Computed values

Task: estimate the r2SCAN on r2SCAN+rVV10 geometries result for a Co atom (in C2CoNO3; bonded to N and 2 C, and to Si and Co of the surface) of reacted Co(CO)3(NO) (split into C2CoNO3 (on Co and Si) and CO (on Co)) on clean CoSi2(111) surface with Si–Co–Si trilayer termination (at a coverage of 0.91/nm²) (remark: other products may be lower).
Answer: Bader charge of Co (ground state) 0.50 e, Bader charge of Co (with the core hole, counting its charge) 0.39 e and adsorbate's gain of Bader electrons with the core hole (which overstates the charge transfer) 0.83

Task: estimate the r2SCAN on r2SCAN+rVV10 geometries result for a surface Co atom (bonded to 9 Co, and to O of the adsorbate; 0.2 Å above the adsorbate-free surface's top heavy atom; one of 6 alike) beside reacted MeSO3H (split into CH3O2S (on Co) and OH (on Co)) on bare Co(0001) (coverage 1.19 per nm²) (remark: other products may be lower).
Answer: Bader charge of Co (ground state) 0.20 e, Bader charge of Co (with the core hole, counting its charge) 0.08 e, local spin moment of Co (ground state) 1.93 μB, local spin moment of Co (with the core hole) 0.59 μB and range of the initial-state Co 2p3/2 shifts over the like atoms (highest less lowest) 0.10 eV